Computed values

## triclinic yttrium copper tantalum oxide (Y7Cu16TaO32) [P1]
r2SCAN+U results
remark: the magnetic order is undecided
largest atomic moment: 0.70 μB
magnetisation: 0.04 T
lead of parallel spins over the best other order: -5 meV per magnetic atom